DFT results

- silver aluminum sulfide (AgAlS2) (R-3m, No. 166), (11-20) surface, 12.3 Å thick layer: DFT (PBEsol) electron affinity 4.19 eV
- LaMg2Pt (Cmcm, No. 63): r²SCAN-L density of states within about 0.2 eV of the Fermi level 0.554 states/eV per atom
- gadolinium niobate (GdNbO4) (C2/c, No. 15), Ta substitutional on Nb, 1 of 4 replaced: DFT (PBEsol) lattice constant a 7.033 Å, lattice constant b 11.02 Å, lattice constant c 5.077 Å, mean distance from the doped site to its 4 nearest neighbours 1.901 Å, change in volume per atom -0.038 %
- Ag2Co5Ni3 (P3m1, No. 156), Cd substitutional on Ag (next to 6 Ag, 3 Co and 3 Ni), doped with 25% cadmium: optB86b-vdW density of states within about 0.4 eV of the Fermi level 1.031 states/eV per atom, spin polarisation near the Fermi level -63.04 %, net spin moment of the cell 20.37 μB, largest spin moment on one atom 1.707 μB
- Br6Fr2Nb (Fm-3m, No. 225): DFT (PBEsol) formation energy -1.47 eV/atom
- Nb4AlC2P (P-6m2), neutral Al-on-Nb antisite (site 1 of 2), 32-atom cell, from the pure elements: r²SCAN+SOC formation energy 2.36 eV
- Cd3S2Se4Te2Zn5 (Cm, No. 8): r2SCAN meta-GGA mean electron effective mass 0.13 m_e
- KNa2P (Pmmn), (100) surface, 4.9 Å film: DFT-LDA (remark: doubtful: it includes the strain energy of another functional's geometry) surface energy 0.38 J/m2
- AgCu5Zn4 (P4/mmm, No. 123), (101) surface, 5.7 Å thick layer: DFT (PBEsol) surface energy 1.58 J/m2
- Cd2SSe3Sn (P1, No. 1): r2SCAN meta-GGA hole mass (harmonic mean over directions) 0.358 m_e, energy of mixing from Cd2SnSe4 and Cd2SnS4 in the I-4 structure 1.978 meV/atom
- HfZrIr3W (R3m): DFT (PBEsol) formation energy -0.64 eV/atom
- HZO (HfZrO4) (I4_1md, No. 109), neutral Hf vacancy, simulation box of 24 atoms: DFT (PBEsol) computed widest gap near the Fermi level 3.234 eV, computed gap between filled and empty levels 0.127 eV